Calculations on a La substitutional on Zr paired with a Sc substitutional on Zr (La_Zr–Sc_Zr) in monoclinic ZrO2 with hybrid DFT (HSE06) (remark: the host may rearrange around La_Zr–Sc_Zr(0)) yield an association energy (positive = bound) for neutral defects of 1.39 eV.
With PBE0, we obtain for La on Hf's site next to interstitial H in monoclinic HfO2 [P21/c] an association energy (positive = bound) for La_Hf^{×} + H_i^{•} -> (La_Hf–H_i)^{•} of 0.20 eV, an association energy (positive = bound) for La_Hf′ + H_i^{•} -> (La_Hf–H_i)^{×} of 0.43 eV and an association energy (positive = bound) for La_Hf′ + H_i′ -> (La_Hf–H_i)′′ of 0.18 eV.
With hybrid DFT (HSE06), we obtain for C on O's site next to Si on Al's site in α-Al2O3 [R-3c] (remark: C_O–Si_Al(+5) has rearranged away from the named sites; C_O–Si_Al(+5) may not be converged; the host may rearrange around C_O–Si_Al(+5); C_O(+4) may not be converged) an association energy (positive = bound) for C_O^{••••} + Si_Al^{•} -> (C_O–Si_Al)^{•••••} of -0.88 eV.
With DFT (r2SCAN), we obtain for vanadium (V, which isn't a vacancy) on Si's site next to a vacancy of Si in 4H-SiC [P63mc] (remark: V_Si–v_Si can rearrange into a lower defect; v_Si can rearrange into a lower defect) an association energy (positive = bound) for V_Si^{×} + v_Si′ -> (V_Si–v_Si)′ of 0.94 eV, an association energy (positive = bound) for V_Si′ + v_Si′ -> (V_Si–v_Si)′′ of 0.76 eV and an association energy (positive = bound) for V_Si′ + v_Si′′ -> (V_Si–v_Si)′′′ of 0.41 eV.
Calculations on C on Si's site next to S on O's site in alpha-quartz SiO2 [P3221] with PBE0 (remark: C_Si–S_O(-2) can rearrange into a lower defect; some electrons of C_Si–S_O(-2) may be the host's own; C_Si–S_O can rearrange into a lower defect; the host may rearrange around C_Si–S_O(-2); some electrons of C_Si(-2) may be the host's own; the host may rearrange around C_Si(-2)) yield an association energy (positive = bound) for C_Si′′ + S_O^{×} -> (C_Si–S_O)′′ of 1.63 eV.
Calculations on a Cl substitutional on O paired with a S substitutional on O (Cl_O–S_O) in beta-Ga2O3 [C2/m, No. 12] with PBE0 yield an association energy (positive = bound) for Cl_O^{•} + S_O^{••} -> (Cl_O–S_O)^{•••} of -0.42 eV and an association energy (positive = bound) for Cl_O^{•} + S_O^{×} -> (Cl_O–S_O)^{•} of 0.01 eV.